Simulation summary

Within r²SCAN+rVV10, cubic Ba2AlTaO6 (barium aluminum tantalate) (#225) is found to have a theoretical E_gap of 4.14 eV.
trigonal ordered Cd0.5Zn0.5O (#156) (biaxially strained by +1% in the (0001) plane) was studied in HSE06, where its theoretical minimum direct energy gap equals 1.490 eV.
hexagonal BaAlBO3F2 (#190) (uniaxial strain ε = -0.75% along [0001]) was studied in r²SCAN, where its strain energy equals 0.301 meV per atom and its longitudinal stress in uniaxial tension (+) or compression (−) equals -0.659 GPa.
Within r²SCAN, tetragonal La2AgGa (#123) (pressure: 6 GPa) (remark: doubtful: the average over energy may be far from the value at the Fermi level itself, and can even change the other way) is found to have an electronic DOS in a window of about ±0.2 eV centered on the Fermi energy of 0.790 states/eV per atom.
Within optB88-vdW, Mg4H2O5 (P-3m1) is found to have a theoretical minimum direct energy gap of 4.519 eV.
orthorhombic MgAg2SiS4 (#31) was studied in PBE, where its theoretical minimum direct energy gap equals 1.581 eV.
cubic Mo2Rh (#225) was studied in PBE, where its volume equals 17.8 Å³ per atom.
Within MS2, tetragonal LiInTe2 (lithium indium telluride) (#115) is found to have a formation energy of -0.65 eV/atom.